{"compound": "c-boron nitride", "system": "Mn dopant on a B site, charge +2, spin 1, about Td symmetry, nucleus: B with 4 N at 1.55 to 1.57 Å, 4.44 Å from the atom with the most spin, mean of 12 alike", "method": "HSE06 hybrid DFT", "remark": "in a test radical the isotropic part was over 25% off the all-electron value", "principal ¹¹B hyperfine value (smallest in size) [MHz]": 0.01, "principal ¹¹B hyperfine value (middle in size) [MHz]": 0.10, "principal ¹¹B hyperfine value (largest in size) [MHz]": 0.91, "core-polarization part of the isotropic ¹¹B hyperfine coupling [MHz]": -0.03}